Simulation summary

DFT (LDA) predicts that a rutile TiO<sub>2</sub>/ZrO<sub>2</sub> (100) superlattice (2 and 1 cation planes in turn, stress-free, space group Pnn2, the ideal rutile cell's axes) (remark: the same calculation in r2SCAN+rVV10 missed its lab check; the rutile cell can't hold a distortion that may lower it; the cell is polar, so this may be a frozen ferroelectric's response; undoped rutile TiO2 comes out much too soft) has a soft-mode frequency along the a axis of 179 cm^-1, a soft-mode wavenumber along b of 139 cm^-1, a frequency of the c-polarised soft phonon of 116 cm^-1, a fractional soft-mode contribution to ε<sub>ion</sub> along a of 0.55, a relative weight of the soft mode in the phonon part of the permittivity (E ∥ b) of 0.15 and a soft-mode share of the c-axis lattice permittivity of 0.27.
LAK on r2SCAN geometries predicts that heavily thallium-doped silicon (Fd-3m, 3.12% of sites substituted, 1.5×10²¹ cm⁻³) (periodic array of neutral dopants, at the undoped r2SCAN lattice, no spin-orbit coupling) (remark: not checked against measurements) has a calculated E<sub>g</sub> (undoped host) of 1.137 eV.